Calculated properties

We ran transition-state theory on r2SCAN+rVV10 on the reaction AlEt3 → AlEt2* + Et* (AlEt3 = triethylaluminium) at a full inhibitor layer of butanethiol (bound by BuSH → C4H9S* + ½ H2; 5.9 per nm²), less one molecule per cell, on bare Mo(110) (1.54 nm² cell, gas at 10 Pa) (remark: not checked against measurements; from a constrained structure, not a true saddle; the inhibitors move aside, over an unknown barrier; the top may be a constrained point on the way into the layer; with estimated vibrations) and found that its log10 of the site-normalised net rate (s⁻¹) at 150 °C, parallel reactions not considered is -33.4, its log10 of the site-normalised net rate (s⁻¹) at 250 °C, parallel reactions not considered is -27.5 and its log10 of the site-normalised net rate (s⁻¹) at 350 °C, parallel reactions not considered is -23.5.
When the reaction Mo(C6H6)2 → Mo(C6H6)* + C6H6 at a full inhibitor layer of acetylacetone (enol) (bound by Hacac + NH2* → C5H7O2* + NH3; 3.4 per nm²), less one molecule per cell, on amorphous Si3N4 with 4.3 NH2 and 4.3 NH per nm² (1.16 nm² cell, gas at 10 Pa) is calculated with transition-state theory on r2SCAN+rVV10 (remark: not checked against measurements; a structure isn't fully relaxed; an unconfirmed saddle; an upper limit; assumes that the by-product leaves freely; its edge-sharing tetrahedra may be unusually reactive; one patch of a glass that a learned potential made; the final products' energy is unknown; the slab has a lower form; with estimated vibrations), the log10 of the site-normalised net rate (s⁻¹) at 150 °C, parallel reactions not considered is -22.1, the log10 of the site-normalised net rate (s⁻¹) at 250 °C, parallel reactions not considered is -17.9 and the log10 of the site-normalised net rate (s⁻¹) at 350 °C, parallel reactions not considered is -15.1.
We ran transition-state theory on optB88-vdW//r2SCAN+rVV10 on the reaction O-H* + SiH2I2 → O-SiH2I* + HI on methylated amorphous SiO2 (a model of SiOCH), with 2.8 Si-CH3 and 1.4 OH per nm² (1.45 nm² cell, gas at 10 Pa) (remark: r2SCAN+rVV10 missed its lab check on sticking probabilities; one patch of a glass that a learned potential made; the slab may have a lower form) and found that its log10 of the site-normalised net rate (s⁻¹) at 150 °C, parallel reactions not considered is -4.7, its log10 of the site-normalised net rate (s⁻¹) at 250 °C, parallel reactions not considered is -4.2, its log10 of the site-normalised net rate (s⁻¹) at 350 °C, parallel reactions not considered is -3.8 and its log10 of the site-normalised net rate (s⁻¹) at 450 °C, parallel reactions not considered is -3.5.
When the reaction MoF6 → MoF5* + F* at a full inhibitor layer of butylphosphonic acid (bound by BuPO3H2 + OH* → PC4H10O3* + H2O; 5.4 per nm²) on amorphous Al2O3 with 7.2 OH per nm² (1.11 nm² cell, gas at 10 Pa) is calculated with transition-state theory on r2SCAN+rVV10 (remark: not checked against measurements; from a constrained structure, not a true saddle; one patch of a glass that a learned potential made; the final products' energy is unknown; the reference layer relaxed to a lower form; the slab has a lower form; with estimated vibrations), the log10 of the site-normalised net rate (s⁻¹) at 250 °C, parallel reactions not considered is -50.6, the log10 of the site-normalised net rate (s⁻¹) at 400 °C, parallel reactions not considered is -39.6 and the log10 of the site-normalised net rate (s⁻¹) at 550 °C, parallel reactions not considered is -32.5.
We ran transition-state theory on ωB97M-V//r2SCAN+rVV10 on the reaction Hf(NMe2)4 → HfC8H24N4(H)* (in which the surface's O-H bond parts, with what it took from the surface in brackets; Hf(NMe2)4 = tetrakis(dimethylamido)hafnium) at a full inhibitor layer of CF3COOH (bound by CF3COOH + OH* → C2O2F3* + H2O; 4.2 per nm²), less one molecule per cell, on OH-terminated amorphous HfO2 (6.7 OH nm⁻²) (A = 1.19 nm², P = 10 Pa) (remark: not checked against measurements; from a constrained structure, not a true saddle; one patch of a glass that a learned potential made; the product can fall back, so it assumes a further step that takes 1 s; with estimated vibrations) and found that its log10 of the site-normalised net rate (s⁻¹) at 150 °C, parallel reactions not considered is -6.9, its log10 of the site-normalised net rate (s⁻¹) at 250 °C, parallel reactions not considered is -9.6 and its log10 of the site-normalised net rate (s⁻¹) at 350 °C, parallel reactions not considered is -11.4.
We ran transition-state theory on optB88-vdW//r2SCAN+rVV10 on the reaction HfI4 → HfI3* + I* at a full inhibitor layer of acetylacetone (enol) (bound by Hacac → C5H7O2* + ½ H2; 2.5 per nm²) on Ru (0001), bare (A = 1.57 nm², P = 10 Pa) (remark: not checked against measurements; from a constrained structure, not a true saddle; other bonds change too; the inhibitors move aside, over an unknown barrier; the product can fall back, so it assumes a further step that takes 1 s; with estimated vibrations) and found that its log10 of the site-normalised net rate (s⁻¹) at 150 °C, parallel reactions not considered is 4.0, its log10 of the site-normalised net rate (s⁻¹) at 250 °C, parallel reactions not considered is 3.9 and its log10 of the site-normalised net rate (s⁻¹) at 350 °C, parallel reactions not considered is 2.8.
When the reaction [C4H9S]* + MoOF4 → F* + [C4H9S]MoOF3* at a full inhibitor layer of butanethiol (bound by BuSH → C4H9S* + ½ H2; 5.6 per nm²), less one molecule per cell, on clean TiN(100) surface (A = 1.78 nm², P = 10 Pa) is calculated with transition-state theory on optB88-vdW//r2SCAN+rVV10 (remark: not checked against measurements; from a constrained structure, not a true saddle; in the adsorbed product the ligand only bridges to the surface; the adsorbed precursor is ionized, so this holds only at about one per cell; the product can fall back, so it assumes a further step that takes 1 s; the rate leaves out the wait in a deeper state, so may be far too fast; the reference layer relaxed to a lower form; the top may be a constrained point on the way into the layer; with estimated vibrations), the log10 of the site-normalised net rate (s⁻¹) at 250 °C, parallel reactions not considered is 1.3, the log10 of the site-normalised net rate (s⁻¹) at 400 °C, parallel reactions not considered is -2.2 and the log10 of the site-normalised net rate (s⁻¹) at 550 °C, parallel reactions not considered is -4.3.
When the reaction [C4H7O]* + MoO2Cl2 → Cl* + [C4H7O]MoO2Cl* at a full inhibitor layer of butanal (bound by butanal → C4H7O* + ½ H2; 4.0 per nm²) on W (110), bare (A = 1.48 nm², P = 10 Pa) is calculated with transition-state theory on optB88-vdW//r2SCAN+rVV10 (remark: not checked against measurements; a higher saddle may lie on the way; the product can fall back, so it assumes a further step that takes 1 s; with estimated vibrations), the log10 of the site-normalised net rate (s⁻¹) at 250 °C, parallel reactions not considered is -4.7, the log10 of the site-normalised net rate (s⁻¹) at 400 °C, parallel reactions not considered is -6.8 and the log10 of the site-normalised net rate (s⁻¹) at 550 °C, parallel reactions not considered is -8.1.
When the reaction [C5HF6O2]* + HfCp(NMe2)3 → NMe2* + [C5HF6O2]Hf(C5H5)(NMe2)2* (HfCp(NMe2)3 = (cyclopentadienyl)tris(dimethylamido)hafnium) at a full inhibitor layer of hexafluoroacetylacetone (enol) (bound by Hhfac → C5HO2F6* + ½ H2; 2.7 per nm²) on Cu (111), bare (A = 1.48 nm², P = 10 Pa) is calculated with transition-state theory on optB88-vdW//r2SCAN+rVV10 (remark: not checked against measurements; from a constrained structure, not a true saddle; the final products' energy is unknown; with estimated vibrations), the log10 of the site-normalised net rate (s⁻¹) at 150 °C, parallel reactions not considered is -16.5, the log10 of the site-normalised net rate (s⁻¹) at 250 °C, parallel reactions not considered is -13.8 and the log10 of the site-normalised net rate (s⁻¹) at 350 °C, parallel reactions not considered is -12.0.